DFT results

crystal & symmetry & functional & theoretical least direct gap [eV] & observed \\
\hline
cubic cesium potassium antimonide & - & HSE06 & 1.61 & band gap = 1.0 eV \\
RaGeF$_4$ & Aem2 & HSE06 & 5.61 & - \\